Calculated properties

Ga(C4H4O6)(H2O)4⁺ (aq), octahedral, singlet, ligand bound by 1 alcohol O and 1 carboxyl O, protonated at alcohol O and carboxyl O; ligand, in any protonation state: L-tartrate; B3LYP-D4/C-PCM with 12 explicit outer waters; mean bond length from Ga to the ligand's alcohol O 1.918 Å; mean bond length from Ga to the ligand's carboxyl O 2.000 Å; mean bond length from Ga to water 2.026 Å; number of hydrogen bonds donated to the outer waters 8; number of hydrogen bonds accepted from the outer waters 6